{"formula": "Y₂CaTe₃", "sg": "P3̄m1, No. 164", "case": "neutral yttrium self-interstitial (Yᵢ), 24 atoms per supercell", "xc": "PBEsol+SOC", "density of states within about 0.4 eV of the Fermi energy [states/eV per atom]": 0.511}
{"formula": "ordered Hg₀.₂₅Zn₀.₇₅Se₀.₇₅Te₀.₂₅", "sg": "Pm, No. 6", "case": "sulfur substituting for selenium (S_Se) (next to 1 Hg and 3 Zn), 16.7% S doping", "xc": "M06-2X", "theoretical largest energy gap near the Fermi level [eV]": 3.680, "theoretical HOMO-LUMO gap [eV]": 3.680}